First-principles data

Os7 Rh1 Si8 in R3; DFT-r2SCAN; maximum on-site magnetic moment: 0.24 Bohr magnetons; saturation magnetization: 0.05 T; magnitude of the spin polarization at the Fermi level: 87 %
Ca3 N3 W1 in Cmcm; DFT-r2SCAN (remark: the magnetic order is undecided); maximum on-site magnetic moment: 0.03 Bohr magnetons; saturation magnetization: 0.05 T; magnitude of the spin polarization at the Fermi level: 23 %
Fe16 Mn1 Si8 Ti7 in R3m; DFT-r2SCAN; maximum on-site magnetic moment: 2.72 Bohr magnetons; saturation magnetization: 0.10 T; magnitude of the spin polarization at the Fermi level: 100 %; energy by which FM order is favored over the best competing order: 18 meV per magnetic atom
Mg1 Mn1 Pd1 in P4/nmm; DFT-r2SCAN; maximum on-site magnetic moment: 3.97 Bohr magnetons; saturation magnetization: 0.00 T; magnitude of the spin polarization at the Fermi level: 0.00 %; energy by which FM order is favored over the best competing order: -246 meV per magnetic atom